First-principles data

titanium(III) chloride (TiCl3), sheet, +4% uniaxial strain along the shortest lattice vector | r²SCAN | electron affinity χ 5.19 eV
AsSbSeTe2, sheet | HSE06@PBE (remark: doubtful) | electron affinity χ 4.60 eV
GST124 (GeSb2Te4), sheet, ε_xx = +2%, other strain components zero, x ∥ shortest lattice vector | r²SCAN (remark: doubtful: the k-points may have missed a band edge, or a crossing of bands) | electron affinity χ 4.80 eV
silver monofluoride (AgF), sheet, +2% in-plane biaxial strain | AM05 | electron affinity χ 5.63 eV
GaB3N2P2, sheet | GGA-PBEsol | electron affinity χ 3.67 eV
HfZrTi2Se8, sheet, +0.5% uniaxial strain in its plane, at right angles to a shortest lattice vector | r²SCAN | electron affinity χ 5.40 eV
ZrSnSSe3, sheet, +1% in-plane uniaxial strain perpendicular to the shortest lattice vector | r²SCAN | electron affinity χ 5.93 eV
HfSSe, sheet | r2SCAN+rVV10 (remark: doubtful) | electron affinity χ 5.60 eV
As5P, sheet | GGA-PBEsol (remark: doubtful) | electron affinity χ 3.85 eV
CoCrS2Br2, sheet | LDA | electron affinity χ 5.70 eV
NbReSe4, sheet | GGA-PBEsol | electron affinity χ 4.08 eV
platinum(IV) oxide (PtO2), sheet | HSE06@PBE | electron affinity χ 4.72 eV
zirconium(IV) sulfide (ZrS2), sheet | LDA | electron affinity χ 5.53 eV
ScGeBiTe4, sheet | r²SCAN (remark: doubtful) | electron affinity χ 4.98 eV
WMoO6, sheet, +0.8% in-plane biaxial strain | r²SCAN (remark: doubtful) | electron affinity χ 6.85 eV
indium monotelluride (InTe), sheet, at the lattice parameters of InSe | r²SCAN | electron affinity χ 3.62 eV
thallous fluoride (TlF), sheet | GGA-PBEsol | electron affinity χ 2.27 eV
In2Si2P3Br3, sheet, on the lattice of Al2Si2P3Br3 | HSE (remark: doubtful) | electron affinity χ 3.77 eV
TiSn3Se8, sheet, -0.75% in-plane uniaxial strain perpendicular to the shortest lattice vector | MS0 | electron affinity χ 5.68 eV
InGa2TeSe2, sheet, +3% uniaxial strain in its plane, at right angles to a shortest lattice vector | r²SCAN (remark: doubtful) | electron affinity χ 4.02 eV
CdBr2, sheet, -1% uniaxial strain in its plane, at right angles to a shortest lattice vector | BLYP | electron affinity χ 4.25 eV
In2BrI, sheet | HSEsol (remark: doubtful) | electron affinity χ 4.93 eV
CuCl2, sheet, +1.2% uniaxial strain in its plane, at right angles to a shortest lattice vector | r²SCAN | electron affinity χ 6.29 eV
antimony(III) sulfide (Sb2S3), sheet | PBEsol+D3 | electron affinity χ 4.26 eV
bismuthyl iodide (BiOI), sheet, +1.5% in-plane biaxial strain | GGA-PBEsol | electron affinity χ 4.97 eV
SnMoS4, sheet, +0.8% in-plane biaxial strain | HSE | electron affinity χ 5.86 eV
ScSbSe3, sheet, -0.8% in-plane biaxial strain | GGA-PBEsol (remark: doubtful) | electron affinity χ 5.03 eV
Sb4SSeTe4, sheet, -2% uniaxial strain along a shortest lattice vector | r²SCAN (remark: doubtful) | electron affinity χ 4.02 eV
WMoS3Se, sheet, uniaxial strain of +2% in the sheet plane, transverse to the shortest primitive vector, no Poisson relaxation | WC (remark: doubtful) | electron affinity χ 4.38 eV
In3GaTe4, sheet, -1.5% uniaxial strain along the shortest lattice vector | HSE06@PBE | electron affinity χ 3.69 eV
GeSbGaTe4, sheet | HSE (remark: doubtful) | electron affinity χ 4.58 eV
iron(III) chloride (FeCl3), sheet | HSEsol (remark: not the ground state; doubtful: this k-mesh is coarse for a metal) | electron affinity χ 5.92 eV